When adsorbed GaF3 on hydroxylated alpha-Al2O3(0001), 15.3 bridging OH/nm² (not dissociated, surface concentration 0.73E14 cm-2) is calculated with r²SCAN+rVV10, the closest bonding distance of adsorbate Ga to surface O is 1.89 angstrom, the shortest H-bond distance r(H···F), surface O-H donor is 1.82 angstrom and the largest Δr(Ga–F) upon adsorption is 0.062 angstrom.
When GaEt3 adsorbed on α-cristobalite SiO2(101) with 4.9 single silanols per nm² (not dissociated, surface concentration 0.61E14 cm-2) is calculated with r²SCAN+rVV10, the closest bonding distance of adsorbate Ga to surface O is 2.21 angstrom and the largest Δr(Ga–C) upon adsorption is 0.028 angstrom.
When GaMe3 adsorbed on hydroxylated anatase TiO2(001), with 4.7 terminal OH per nm² (not dissociated, surface concentration 0.78E14 cm-2) is calculated with r²SCAN+rVV10 (remark: the real surface's reconstruction is left out), the closest bonding distance of adsorbate Ga to surface O is 2.13 angstrom and the largest Δr(Ga–C) upon adsorption is 0.024 angstrom.
We ran r²SCAN+rVV10 on GaEt3 adsorbed on hydroxylated monoclinic HfO2(-111), with 2.3 terminal OH, 2.3 bridging OH and 2.3 H2O per nm² (not dissociated, surface concentration 0.76E14 cm-2) (remark: a bond of the surface opens) and found that its closest bonding distance of adsorbate Ga to surface O is 2.04 angstrom and its largest Δr(Ga–C) upon adsorption is 0.044 angstrom.